Computed values

r2SCAN+rVV10 gives tetragonal Ba₃MnS₅ [I4/mcm, #140] a me* in the ab plane of 5.6 mₑ and an electron effective mass along the c axis of 1.6 mₑ.
r2SCAN meta-GGA gives tetragonal Au₂Cu₅Zn [I4/mmm, #139] a number of electrons in occupied 3d states per Cu atom of 9.8, an occupied Cu 3d band centre relative to EF of -2.89 eV, a number of electrons in occupied 5d states per Au atom of 9.8, an occupied Au 5d band centre relative to EF of -4.86 eV, a number of electrons in occupied 3d states per Zn atom of 10 and an occupied Zn 3d band centre relative to EF of -7.69 eV.
r2SCAN meta-GGA predicts that La8NiSn2 [C2/m] has a formation energy of -0.43 eV per atom.
r2SCAN+rVV10 gives tetragonal Bi₂In₃Mg [I4₁/amd, #141] a reflectance at 450 nm of 71 %, a reflectance at 550 nm of 69 %, a reflectance at 633 nm of 70 % and a reflectance at 650 nm of 71 %.
GW (G₀W₀@r2SCAN) gives monoclinic Ca₂HoO₆Ta [P2₁/c, #14] (remark: 4f levels left out) a calculated smallest direct band-gap energy Eg,dir of 6.45 eV, a quasiparticle weight at the valence band maximum of 0.77, a renormalisation factor Z at the conduction-band minimum of 0.82, a calculated band gap in the presence of spin-orbit coupling of 6.32 eV and a calculated SOC-corrected minimum direct gap of 6.34 eV.
HSE06 hybrid DFT predicts that monoclinic Fe₃Na₃O₁₆P₄ [C2/c, #15] has a calculated E_gap of 3.76 eV.
r2SCAN meta-GGA gives orthorhombic Co₆Sc₅Ta [Immm, #71] a N_3d(EF) of Sc in states/(eV·Sc atom) of 0.22, a N_5d(EF) of Ta in states/(eV·Ta atom) of 0.46 and a N_3d(EF) of Co in states/(eV·Co atom) of 0.15.
r2SCAN+U shifted to the HSE06 gap gives Tl2UI4Br2 [C2/m] a calculated absorption onset energy minus bandgap of 0.16 eV, an E_onset (direct absorption, α = 10/μm) of 4.19 eV, a direct optical absorption coefficient α at λ = 589 nm of 0.00 per μm and a η_max of an ideal 0.5 μm thick solar cell (direct transitions only) of 7.1 %.
HSE06 hybrid DFT gives tetragonal N₇P₃Sc₂ [P-42₁m, #113] a calculated smallest direct band-gap energy Eg,dir of 4.66 eV and a calculated band gap in the presence of spin-orbit coupling of 4.19 eV.
r2SCAN meta-GGA predicts that monoclinic Ba₅Pt₂ [C2/c, #15] has a mean net atomic charge of Ba from Bader analysis of 0.80 e and a mean net atomic charge of Pt from Bader analysis of -2.00 e.
r2SCAN+U shifted to the HSE06 gap gives monoclinic CoO₆Pb₂Pu [C2/m, #12] a calculated absorption onset energy minus bandgap of 0.27 eV, an E_onset (direct absorption, α = 10/μm) of 2.64 eV, a direct optical absorption coefficient α at λ = 589 nm of 3.8 per μm and a η_max of an ideal 0.5 μm thick solar cell (direct transitions only) of 18.6 %.
r2SCAN+U predicts that trigonal CeCl₆MgTl [P-31c, #163] has a site-projected magnetic moment of Ce of 0.99 μ_B.
r2SCAN meta-GGA gives hexagonal Ca₃InO [P6₃/mmc, #194] a formation energy of -1.55 eV per atom.
r2SCAN+U predicts that tetragonal F₇NiRb₃ [P4/mbm, #127] has a bulk modulus of 31 GPa.
r2SCAN+U predicts that monoclinic Ga₂O₉V₄ [C2/c, #15] has a number of electrons in occupied 4s states per Ga atom of 0.5, a Ga 4s-band center vs. VBM (occupied states) of -7.67 eV, a number of electrons in occupied 4p states per Ga atom of 0.7, a Ga 4p-band center vs. VBM (occupied states) of -5.88 eV, a number of electrons in occupied 3d states per V atom of 3.1 and a V 3d-band center vs. VBM (occupied states) of -2.43 eV.
r2SCAN meta-GGA gives tetragonal GaHfPt₄Zn₂ [P4/mmm, #123] a bare Drude plasma energy of 5.89 eV, a lowest unscreened intraband plasma energy over electric-field directions of 1.91 eV, a lowest plasmon energy ħω_pl of 13.90 eV, a solar absorptance of an opaque sample of 41 %, a visible light transmittance of a 10 nm film of 25 % and a spectral width of the hyperbolic regime of 0.15 eV.